Calculated properties

Compound & Space group & Case & Theory & Remark & Net p spin on the atom (in its PAW sphere) [electrons] \\
\hline
β-silicon nitride & - & germanium substituting for silicon, charge -1, spin 1/2, about Cs symmetry, nucleus: N with 2 Si at 1.70 Å and 1 Ge at 1.88 Å, 1.88 Å from the atom with the most spin & HSE06 & this charge is never the stable one & 0.014 \\
monoclinic hafnia & P21/c & titanium substituting for hafnium, charge -1, spin 1/2, about C1 symmetry, nucleus: O with 1 Ti at 2.03 Å and 2 Hf at 2.03 to 2.09 Å, 2.03 Å from the atom with the most spin & HSE06 & - & -0.002 \\